Computed values

| Crystal | Symmetry | System | Theory | Result |
|---|---|---|---|---|
| La-Co-Ga-Sn compound La3CoGa3Sn2 | P-62m, hexagonal | - | r²SCAN | cell length a 7.507 angstrom; unit-cell edge length c 4.487 angstrom; ρ 6.992 g/cc; mean distance to the closest neighbouring atom 2.833 angstrom; minimum interatomic distance 2.739 angstrom |
| β-W-type Nb3In | - | gold substitutional on niobium, 1/24 substitution | r2SCAN+rVV10 | substitution energy E_sub -0.45 eV |